Q: What does r2SCAN+rVV10 give for wurtzite AlN with Mg on 8.33% of the cation sites and Si on 8.33% of the cation sites ((0001) film at +1% biaxial strain, one quasi-random Al40Mg4Si4N48 cell) (remark: not checked against measurements)?
A: The piezoelectrically stiffened longitudinal sound velocity along the c axis is 10.71 km s⁻¹.

Q: What does LDA give for wurtzite AlN with B on 16.7% of the cation sites, with the dopants filling whole columns along c (stress-free, Al40B8N48 cell)?
A: The piezoelectrically stiffened longitudinal sound velocity along the c axis is 11.02 km s⁻¹.

Q: What does LDA give for wurtzite GaN alloyed with Sr and Hf at 25% and 25% of the cation sites, respectively (zero stress, one Ga$_{24}$Sr$_{12}$Hf$_{12}$N$_{48}$ special quasirandom structure (SQS)) (remark: not checked against measurements)?
A: The piezoelectrically stiffened longitudinal sound velocity along the c axis is 5.07 km s⁻¹.

Q: What does LDA give for wurtzite GaN with Ca on 8.33% of the cation sites and Ta on 4.17% of the cation sites (stress-free, one quasi-random Ga42Ca4Ta2N48 cell) (remark: not checked against measurements)?
A: The piezoelectrically stiffened longitudinal sound velocity along the c axis is 7.27 km s⁻¹.